Computed values

At the SOGGA11-X level, monoclinic SrN₆ in P2₁/m, monoclinic shows a calculated smallest direct gap of 6.995 eV.
According to MS1, hexagonal LaB₄C₄ in P6̄m2, hexagonal (ε_biax = +2.4% in the (0001) plane, all other strains zero) has a N(E) within ~0.2 eV of EF of 0.399 states/eV per atom, an energy relative to the unstrained structure of 24.58 meV/atom and a direction-averaged in-plane stress σip (positive for tension) of 11.86 GPa.
According to HSE06, orthorhombic Be₂Zn₂STe₃ in Pmm2, orthorhombic (external pressure of 0.5 GPa) has a threshold energy for strong absorption (10 per micrometer) of 3.788 eV, a 589 nm reflectivity of 20.79 %, an index of refraction at 589 nm of 2.676, an imaginary refractive index (589 nm) of 0.000, an index of refraction at 193 nm of 2.610 and an imaginary refractive index (193 nm) of 2.782.
According to r2SCAN, trigonal AcRuCoO₆ in P312, trigonal (ε_biax = -3% in the (101̄0) plane, all other strains zero) has a calculated energy band gap of 0.0 eV.